Relaxed structures from a DFT study of Si on Hf's site near the interface of orthorhombic Hf0.5Zr0.5O2(100) on amorphous SiO2

They can include metastable forms and reference structures, such as a clean host or a free molecule. Learned potentials proposed many of the starting structures, and made any amorphous part.

A periodic cell (Hf49O348Si75Zr50), relaxed in HSE06:
522
Lattice="11.3553 11.343 0 -11.2586 11.343 0 0 0 25.8547" pbc="T T T"
O -1.606 7.974 0.031
O -1.569 19.316 0.017
O 2.888 6.001 0.141
O -0.082 10.237 0.057
O -0.056 21.591 0.053
O -6.349 7.64 0.238
O 4.955 7.655 0.245
O -4.499 12.392 0.162
O 6.795 12.406 0.206
O 2.928 17.338 0.163
O 0.364 6.777 0.321
O -4.034 8.831 0.254
O 7.273 8.848 0.273
O -1.93 13.216 0.287
O 9.363 13.233 0.299
O 0.397 18.118 0.316
O -8.856 10.918 0.374
O 2.47 10.927 0.392
O -6.343 15.481 0.399
O 4.94 15.463 0.425
Zr -2.179 4.119 0.966
Hf 1.11 4.977 0.981
Zr -8.846 13.161 0.969
Zr 2.471 13.17 0.962
Zr -2.133 15.453 0.953
Hf 1.145 16.315 0.967
Hf -7.745 9.294 1.069
Hf 3.565 9.299 1.091
Zr -0.002 8.58 1.213
Zr 0.038 19.927 1.202
Zr 4.647 5.839 1.295
Zr -4.46 10.679 1.28
Zr 6.839 10.685 1.307
Hf -5.339 14.118 1.349
Zr 4.699 17.18 1.3
Hf -3.074 7.385 1.407
Hf -0.782 11.929 1.438
Hf 10.511 11.937 1.445
Hf 5.961 14.119 1.387
Hf -3.029 18.729 1.405
O -2.503 10.73 1.75
O 8.794 10.744 1.763
O 4.293 12.944 1.802
O -7.01 12.957 1.787
O -0.338 15.044 1.847
O -0.384 3.707 1.857
O -4.709 6.186 1.872
O 1.867 8.449 1.906
O -4.67 17.542 1.87
O 1.91 19.797 1.891
O -5.973 10.082 2.414
O 5.327 10.074 2.432
O -3.57 14.66 2.414
O 7.746 14.658 2.447
O 0.932 1.076 2.459
O 2.019 3.383 2.47
O 0.992 12.418 2.462
O 2.074 14.736 2.454
O -2.41 5.602 2.594
O 3.186 5.566 2.637
O -1.395 7.919 2.571
O -2.368 16.942 2.584
O -1.348 19.26 2.559
O -7.148 7.912 2.659
O 4.161 7.898 2.676
O -0.268 10.217 2.7
O -4.77 12.354 2.724
O 3.262 16.918 2.658
O -0.23 21.562 2.693
O 6.524 12.354 2.77
O 0.708 6.148 2.942
O 0.762 17.484 2.926
O -3.811 8.679 2.961
O 7.494 8.682 2.965
O -8.28 10.74 3.021
O 3.025 10.723 3.038
O -5.968 15.382 2.996
O 5.351 15.373 3.018
O -1.508 1.623 3.111
O -1.454 12.963 3.094
Zr 0.256 2.833 3.631
Zr 2.431 7.313 3.626
Zr -6.644 11.848 3.613
Zr 4.647 11.833 3.634
Zr 0.316 14.177 3.62
Zr -4.196 16.449 3.645
Zr 2.478 18.663 3.618
Zr -4.24 5.102 3.659
Zr -2.03 9.68 3.73
Zr 9.27 9.68 3.73
Hf 3.433 4.064 4.016
Hf -0.997 6.292 4.027
Hf -5.649 8.583 3.967
Hf 5.659 8.577 3.979
Hf -10.041 10.865 3.975
Hf 1.265 10.87 3.994
Hf -3.298 13.149 3.999
Hf 8.005 13.144 4.036
Hf 3.486 15.408 4.019
Hf -0.945 17.629 4.013
O -0.942 4.24 4.535
O -5.466 6.525 4.469
O 5.842 6.522 4.477
O 1.28 8.784 4.52
O -3.194 11.097 4.525
O 8.121 11.093 4.546
O -7.734 13.323 4.472
O 3.577 13.317 4.481
O -0.895 15.578 4.514
O 1.314 20.132 4.5
O 0.523 1.262 5.025
O -6.228 10.339 5.037
O 0.579 12.612 5.029
O -3.949 14.885 5.022
O -1.673 19.42 5.049
O 2.766 5.801 5.113
O -1.714 8.084 5.062
O 5.074 10.332 5.053
O 7.358 14.891 5.067
O 2.821 17.147 5.11
O -2.821 5.812 5.219
O 1.749 14.877 5.23
O -2.775 17.146 5.209
O 1.699 3.53 5.256
O -7.348 8.07 5.255
O 3.968 8.066 5.285
O -0.571 10.363 5.271
O -5.078 12.634 5.292
O -0.533 21.705 5.277
O 6.266 12.618 5.367
O 0.209 6.529 5.725
O -4.322 8.816 5.66
O 6.989 8.815 5.655
O -8.812 11.083 5.698
O 2.492 11.068 5.731
O -2.07 13.354 5.724
O -6.566 15.6 5.72
O 4.747 15.589 5.716
O 0.259 17.871 5.698
O 9.243 13.364 5.75
Zr -2.198 4.068 6.302
Zr 4.586 6.328 6.288
Zr 0.111 8.624 6.277
Zr -4.434 10.896 6.274
Zr 6.861 10.864 6.301
Zr -8.938 13.108 6.28
Zr 2.385 13.127 6.296
Zr -2.144 15.406 6.287
Zr 4.637 17.674 6.271
Zr 0.132 19.964 6.271
Hf -3.167 7.423 6.588
Hf -7.646 9.677 6.614
Hf 3.661 9.662 6.645
Hf -0.879 11.971 6.604
Hf 10.413 11.955 6.616
Hf -5.4 14.197 6.636
Hf 1.428 16.468 6.639
Hf -3.124 18.749 6.58
Hf 1.37 5.132 6.653
Hf 5.903 14.201 6.682
O -4.864 6.236 7.099
O -4.832 17.574 7.11
O 1.982 19.915 7.123
O -0.355 3.997 7.175
O 1.949 8.537 7.167
O -2.607 10.823 7.172
O 8.672 10.838 7.202
O -7.128 13.109 7.22
O 4.196 13.07 7.22
O -0.297 15.335 7.153
O 0.823 1.134 7.588
O -1.373 7.934 7.638
O 0.896 12.464 7.589
O -3.665 14.781 7.635
O -1.355 19.293 7.624
O 3.154 5.638 7.695
O -5.876 10.227 7.671
O 5.43 10.207 7.692
O 7.674 14.773 7.722
O 3.208 16.998 7.676
O -2.515 5.683 7.835
O -7.022 7.972 7.836
O -0.245 10.207 7.823
O -2.46 17.017 7.826
O -0.235 21.56 7.837
O 4.29 7.951 7.896
O -4.711 12.486 7.866
O 2.047 14.732 7.925
O 1.971 3.395 7.968
O 6.568 12.492 8.024
O 7.527 8.532 8.274
O -3.755 8.559 8.299
O -8.238 10.824 8.342
O 0.832 17.633 8.309
O -1.547 1.795 8.397
O 0.807 6.241 8.375
O 3.104 10.803 8.397
O -1.471 13.137 8.357
O 5.307 15.316 8.415
O -6.024 15.299 8.51
Zr -4.347 5.213 8.891
Zr 2.55 7.393 8.935
Zr -2.041 9.717 8.87
Zr 9.185 9.734 8.917
Zr 0.237 14.215 8.922
Zr -4.302 16.551 8.91
Zr 2.564 18.775 8.861
Zr 0.114 2.885 8.952
Zr 4.827 11.941 9.031
Zr -6.463 11.963 8.976
Hf -10.082 10.835 9.132
Hf -1.01 17.778 9.138
Hf -1.062 6.409 9.17
Hf -5.603 8.685 9.246
Hf 1.245 10.813 9.153
Hf 3.378 3.97 9.288
Hf 5.725 8.671 9.302
Hf -3.337 13.265 9.302
Hf 3.488 15.371 9.334
Hf 7.964 13.269 9.392
O 1.306 20.134 9.65
O -5.579 6.609 9.658
O 1.273 8.757 9.677
O -0.984 4.379 9.831
O 5.724 6.57 9.769
O -0.87 15.752 9.804
O -2.832 11.28 9.976
O 8.42 11.333 10.001
O -7.697 13.339 9.981
O 3.614 13.316 9.985
O 0.595 1.228 10.098
O 0.688 12.56 10.082
O -1.659 8.142 10.225
O -3.777 15.05 10.215
O 2.793 17.159 10.233
O -1.578 19.494 10.21
O 2.903 5.728 10.339
O -6.252 10.366 10.284
O 5.213 10.412 10.321
O -2.878 5.986 10.385
O -0.524 10.355 10.371
O -4.992 12.556 10.385
O 7.339 15.06 10.421
O -2.815 17.363 10.374
O -0.502 21.708 10.368
O -7.415 8.157 10.487
O 3.909 8.176 10.578
O 1.672 14.886 10.605
O 1.632 3.552 10.7
O 7.258 9.035 10.74
O 6.271 12.76 10.69
O -4.2 9.018 10.841
O 0.093 6.565 10.985
O 4.715 15.66 11.045
O 0.117 17.933 10.99
O -2.097 2.278 11.113
O -8.973 10.927 11.092
O 2.302 10.898 11.104
O -2.007 13.599 11.074
Zr -2.178 15.617 11.371
Zr 4.521 17.752 11.409
Zr 0.231 20.029 11.442
Zr -2.284 4.311 11.495
Zr 0.144 8.673 11.454
Zr -4.518 10.959 11.546
Zr -9.091 12.938 11.487
Zr 2.221 12.938 11.493
Zr 4.515 6.424 11.591
Hf -1.285 11.782 11.624
Hf 10.066 11.804 11.617
O -6.25 15.697 11.739
Hf -3.041 7.589 11.794
Zr 6.793 10.838 11.844
Hf 1.311 16.627 11.831
Hf -2.94 18.944 11.751
Hf 1.252 5.295 11.927
O -4.911 6.48 12.119
Hf 5.946 14.384 12.121
O 6.444 6.744 12.21
Hf -7.846 9.576 12.235
O 1.822 8.315 12.331
Hf 3.337 9.577 12.325
O 1.944 19.708 12.258
O -0.478 4.059 12.54
O -0.388 15.395 12.484
O 0.278 1.552 12.6
O -2.922 11.348 12.595
O 8.483 11.32 12.624
O 0.328 12.876 12.578
O 3.086 17.242 12.813
O -1.418 8.225 12.879
O -0.42 10.395 12.94
O -1.356 19.52 12.909
O -0.328 21.701 12.916
O -2.541 5.873 12.978
O 2.982 5.916 12.982
O -6.084 10.842 12.998
O 3.514 12.469 12.959
O -2.595 17.087 12.959
O -6.647 7.917 13.094
O 5.099 10.498 13.139
O -7.96 12.617 13.08
O -5.475 13.329 13.073
Si -5.761 14.937 13.085
O 4.595 7.941 13.204
O 7.22 8.889 13.227
O 6.135 12.673 13.223
O 1.93 14.711 13.246
O 7.468 15.239 13.214
Si 0.18 2.907 13.447
O -4.011 8.432 13.43
Si 0.325 14.266 13.374
O 1.741 3.446 13.504
Si -5.18 7.376 13.508
Si 6.164 7.735 13.524
O 4.576 14.838 13.587
O 0.693 6.078 13.727
Si -6.532 12.241 13.719
O 0.869 17.302 13.722
Si 4.8 11.964 13.814
O -4.407 15.54 13.757
Si -1.027 9.345 14.019
Si -0.899 20.651 14.018
Si -3.529 5.244 14.122
O -8.5 9.953 14.1
O -6.96 15.105 14.148
O 2.635 10.028 14.165
Si -3.553 16.827 14.261
Si 2.338 17.557 14.29
Si 2.127 6.312 14.388
Si 3.195 14.931 14.371
O -4.823 6.173 14.572
Si 2.829 3.703 14.745
O 6.7 6.727 14.693
O -0.488 2.649 14.849
O 0.256 8.852 14.846
O -0.235 14.094 14.828
O 0.425 20.152 14.772
O -2.18 9.639 15.118
O 2.64 18.882 15.134
Si 2.003 20.379 15.101
O 2.489 7.631 15.209
Si 1.822 9.11 15.193
O 9.24 9.584 15.155
O 2.922 16.315 15.151
O 2.467 5.1 15.425
O 4.73 12.09 15.441
O -6.508 12.305 15.359
O -2.677 5.054 15.475
O 2.847 13.779 15.461
O -2.661 16.539 15.569
O -8.545 13.838 15.791
O 0.316 0.353 15.991
O 0.313 11.7 15.97
Si -0.387 1.779 16.208
Si -0.235 13.196 16.163
O -1.853 7.413 16.448
Si 4.06 13.25 16.382
Si -7.167 13.313 16.468
Si -2.17 8.997 16.621
O -9.435 9.663 16.612
O -1.791 13.064 16.559
O 5.008 14.571 16.554
O -1.647 18.761 16.574
Si -1.973 5.83 16.722
O 1.724 9.696 16.721
O 9.442 12.88 16.668
O -6.247 14.64 16.713
Si -1.969 20.341 16.683
Si -1.847 17.187 16.814
O -0.583 5.075 17.064
O -0.474 16.371 17.052
Si 0.678 21.898 17.13
Si 0.444 10.586 17.161
O 0.398 2.676 17.294
O 0.589 14.025 17.277
O 7.449 14.456 17.315
O -3.592 9.183 17.431
O -0.941 9.744 17.387
O -3.773 14.458 17.433
O -0.714 21.081 17.399
O 7.87 9.204 17.489
Si 5.998 14.977 17.761
O 3.622 12.809 17.883
Si -2.539 13.556 17.894
Si 8.635 13.553 17.892
Si -5.209 14.996 17.893
O -7.483 12.737 17.952
Si -0.327 3.861 18.12
O -2.768 5.625 18.092
Si -0.16 15.183 18.121
O 6.06 16.549 18.168
O -2.581 16.955 18.22
O -5.125 16.57 18.28
O -10.307 11.33 18.505
O 0.674 11.44 18.521
O -1.683 3.163 18.701
O -3.043 12.258 18.689
O -1.486 14.459 18.739
O 7.996 12.376 18.776
Si -4.297 8.949 18.904
Si -4.045 5.851 19.012
Si 7.148 8.958 18.951
O 5.523 14.135 19.05
Si -3.87 17.207 19.123
O -5.909 9.077 19.204
O 5.527 9.071 19.201
O -5.649 14.128 19.179
O 0.585 4.34 19.336
O -4.052 7.419 19.316
Si 4.224 13.228 19.348
O 0.748 15.707 19.319
O 7.407 7.439 19.392
Si -6.944 13.197 19.425
O 1.287 6.882 19.675
O 1.296 18.278 19.701
O -3.594 9.993 19.913
O 10.105 11.368 19.911
Si 0.391 22.336 19.945
O 0.667 9.388 19.96
O 7.841 10.013 19.96
Si 0.285 10.937 20.008
Si -2.812 11.394 20.027
Si 8.524 11.47 20
O 4.687 11.897 20.11
O 0.554 20.753 20.099
O -6.487 11.882 20.209
O -1.272 11.096 20.291
O -3.891 5.082 20.415
Si 1.127 5.427 20.368
O -8.27 8.748 20.446
O 3.134 8.658 20.41
O 3.285 14.026 20.415
Si 1.222 16.806 20.371
Si 1.58 8.221 20.537
O -7.927 13.994 20.451
O -3.768 16.443 20.534
Si -6.664 8.795 20.634
Si 4.731 8.791 20.612
Si 1.546 19.609 20.592
O 2.583 5.056 20.919
O 2.697 16.483 20.912
O 1.05 11.747 21.159
O -10.297 11.8 21.157
O -3.323 12.282 21.248
O 5.115 15.663 21.269
O -6.205 15.784 21.268
O -6.152 7.44 21.363
O 5.266 7.466 21.375
O 8.175 12.231 21.355
Si 3.558 3.919 21.468
Si 3.585 15.264 21.451
O 0.162 5.551 21.665
O -6.285 9.915 21.745
O 5.06 9.962 21.682
Si 4.73 11.529 21.689
Si 6.623 15.958 21.708
O 0.248 16.862 21.668
Si -6.57 11.49 21.779
Si -4.697 15.981 21.772
O 1.029 7.976 22.048
O 1.06 19.303 22.108
O -4.114 14.594 22.326
O 7.309 14.612 22.255
O -8.012 11.773 22.383
O 3.327 11.792 22.389
Si 7.324 13.018 22.44
O 5.829 12.417 22.469
Si -4.039 12.999 22.467
Si -9.583 12.002 22.577
Si 1.748 11.978 22.581
O -5.503 12.341 22.64
O -4.807 5.777 22.834
Si 0.445 6.661 22.818
Si 0.491 17.965 22.838
Si -5.848 7.02 22.901
Si 5.487 7.049 22.925
O -4.758 17.126 22.916
O 3.346 15.034 23.039
O 3.35 3.682 23.062
O 1.382 2.133 23.179
O 1.417 13.446 23.177
O 4.094 6.729 23.656
O -0.898 6.781 23.7
O -10.086 10.919 23.683
O 1.264 10.893 23.693
O 4.145 18.011 23.674
O -0.867 18.086 23.693
O 1.626 6.274 23.832
O -5.137 8.215 23.754
O 6.185 8.253 23.774
O -3.137 12.738 23.789
O 8.112 12.753 23.827
O 1.667 17.578 23.857
Si 2.521 14.185 24.148
Si 2.494 2.846 24.16
Si 2.833 6.969 24.672
Si 2.881 18.284 24.678
O -7.96 13.073 24.984
O 3.348 13.085 24.975
O 2.672 8.487 25.195
O 2.728 19.811 25.177
Si -1.098 6.437 25.288
Si -5.418 8.667 25.262
Si 5.889 8.689 25.281
Si -10.168 11.09 25.272
Si 1.165 11.077 25.279
Si -3.306 13.233 25.293
Si 7.975 13.252 25.324
Si -1.064 17.775 25.285
O 1.869 3.57 25.526
O 1.899 14.91 25.511
O -0.569 16.135 25.544
O -0.607 4.798 25.552
O -3.799 14.732 25.646
O -6.084 10.091 25.652
O 5.222 10.11 25.676
O 7.49 14.751 25.682
O 0.588 1.209 25.797
O -2.647 5.888 25.834
O 0.65 12.54 25.794
O -2.609 17.228 25.834
